Computed values

[r²SCAN] Cu [Fm-3m], Ru-C pair (Ru on Cu's site and interstitial C), 108-site supercell, 3.10 Å apart, sharing 3 host neighbours, C beside 6 Cu (remark: not checked against measurements; may not be converged with the k-mesh): binding energy (positive if they attract) = -0.026 eV
[RPBE on rescaled r2SCAN geometries] Al [Fm-3m], Cu-O pair (Cu on Al's site and interstitial O), 108-site supercell, 3.33 Å apart, sharing 2 host neighbours, O beside 4 Al (remark: not checked against measurements; takes r2SCAN's k-mesh correction, which is too large for this functional; may not be converged with the k-mesh): binding energy (positive if they attract) = 0.034 eV